r²SCAN gives Sc4TiN4 (I4/m) a shear modulus G of 124 GPa, an E of 301 GPa, a Poisson's ratio of 0.22, a ρ of 4.26 g cm⁻³, a K of 178 GPa and a universal anisotropic index of 0.07.
r²SCAN gives PdPt6Al (P4/mmm) a shear modulus G of 71.3 GPa, an E of 195 GPa, a Poisson's ratio of 0.37, a ρ of 18.1 g cm⁻³, a K of 248 GPa and a universal anisotropic index of 0.53.
r²SCAN gives Y5NiPb3 (P63/mcm) a shear modulus G of 36.9 GPa, an E of 92.6 GPa, a Poisson's ratio of 0.25, a ρ of 7.68 g cm⁻³, a K of 61.4 GPa and a universal anisotropic index of 0.15.
r²SCAN gives CeTm3S6 (P21/m) a shear modulus G of 37.4 GPa, an E of 96.9 GPa, a Poisson's ratio of 0.30, a ρ of 6.06 g cm⁻³, a K of 78.4 GPa and a universal anisotropic index of 0.27.